DFT results

compound, space group, case, method, result
Hf₂RuNiBi₂, "I4̄2d, No. 122", -, r²SCAN, Debye characteristic temperature from elastic data 269.7 K
SrNiTeO₆, "P312, No. 149", -, GGA-PBEsol, Debye characteristic temperature from elastic data 439.4 K
Be₂Si₂P₃As, "C2, No. 5", -, GGA-PBEsol, Debye characteristic temperature from elastic data 608.4 K; direction-averaged hole mass m_h (harmonic mean) 0.312 m0
LaRuSi₂, "Cmcm, No. 63", -, GGA-PBEsol, Debye characteristic temperature from elastic data 412.8 K
CsMg4SbBi2, P4/mmm, -, r²SCAN, Debye characteristic temperature from elastic data 186.3 K
Zr₂Al₃, "Cmcm, No. 63", -, r²SCAN, Debye characteristic temperature from elastic data 504.9 K
ScB₆As₇, "R3, No. 146", -, GFN1-xTB (tight binding), Debye characteristic temperature from elastic data 469.1 K
CrTa₄VB₆, "P2/m, No. 10", -, r²SCAN, Debye characteristic temperature from elastic data 570.1 K
Ca₂NiN₂, "C2/m, No. 12", -, r²SCAN, Debye characteristic temperature from elastic data 439.8 K
Sc₂TiIn, "P4/mmm, No. 123", cell parameters taken from Sc₂ZrIn, r²SCAN, Debye characteristic temperature from elastic data 315.9 K
Y2TaAs3O, Immm, -, HSE06, Debye characteristic temperature from elastic data 326.8 K
yttrium dicarbide (YC₂), "C2/m, No. 12", -, GGA-PBEsol, Debye characteristic temperature from elastic data 473.2 K